Crystal & Space group & Functional & Result \\
\hline
AgAl3As2Te2 & P-4m2 & r²SCAN+rVV10 & splitting between the top two valence bands at the VBM 1.43 eV; minimum splitting between the top two valence bands near the VBM 0.00 eV; absolute VBM offset between spin channels 0.00 eV \\
ZnBeSe2 & I-42d & a calculation of effective masses (r²SCAN on HSE06's structure, without spin-orbit coupling) & splitting between the top two valence bands at the VBM 0.03 eV \\
RbBaPS4 & Pnma & a calculation of effective masses (r²SCAN on HSE06's structure, without spin-orbit coupling) & splitting between the top two valence bands at the VBM 0.06 eV \\
BiInS & C2/m & DFT-r2SCAN & splitting between the top two valence bands at the VBM 0.37 eV \\
ordered Ga0.125Al0.875N & Cm & a calculation of effective masses (r²SCAN on HSE06's structure, without spin-orbit coupling) & splitting between the top two valence bands at the VBM 0.17 eV \\
Ag3PS4 & Pmn21 & a calculation of effective masses (r²SCAN on HSE06's structure, without spin-orbit coupling) & splitting between the top two valence bands at the VBM 0.32 eV \\
CaLa3AlS7 & P63 & a calculation of effective masses (r²SCAN on HSE06's structure, without spin-orbit coupling) & splitting between the top two valence bands at the VBM 0.00 eV \\
Li13P4N10Br3 & Fm-3m & a calculation of effective masses (r²SCAN on HSE06's structure, without spin-orbit coupling) & splitting between the top two valence bands at the VBM 0.41 eV \\
In4Sb2S9 & P21/m & a calculation of effective masses (r²SCAN on HSE06+D3's structure, without spin-orbit coupling) & splitting between the top two valence bands at the VBM 0.08 eV \\